Simulation summary

r2SCAN+SOC gives PtIr₂Cu₃ in P6̄m2, hexagonal (+2.25% biaxial strain in the (0001) plane) (remark: doubtful) an energy relative to the unstrained cell of 19.53 meV/atom.
r2SCAN+rVV10 predicts that fct iron platinum (+3% uniaxial strain along [100]) (remark: doubtful) has an energy relative to the unstrained cell of 10.67 meV/atom.